Crystal & Symmetry & Theory & Remark & Enthalpy of formation [eV/atom] \\
\hline
MoTaS$_2$Se$_2$ & No. 187 & PBE+D3(BJ) & - & -0.86 \\
Ag3SeS2 & P4/mmm & PBE & - & 0.30 \\
Ti$_2$TaNbRu$_4$ & No. 123 & WC & doubtful: it includes the strain energy of another functional's geometry & -0.48 \\
NaNbSeS & No. 187 & PET-OMAD-S+D3(BJ) (machine-learned potential) & - & -1.25 \\
Zn$_2$SSe & No. 8 & PET-OMAD-S (machine-learned potential) & - & -0.74 \\
Al$_4$PAsSb$_2$ & No. 160 & PET-OMAD-S (machine-learned potential) & - & -0.25 \\
Ba3Mn2S8 & R-3m & PBEsol & not the ground state & -1.21 \\
Ag2AuSn & Fm-3m & LDA & - & -0.01 \\
NaLuBiI & No. 123 & PBE+D3(BJ) & - & -1.00 \\
LaNiAl & No. 189 & PBEsol & doubtful: it includes the strain energy of another functional's geometry & -0.48 \\
Au$_3$PdSb & No. 10 & LDA & - & 0.04 \\
YScGaN$_3$ & No. 107 & LDA & - & -1.51 \\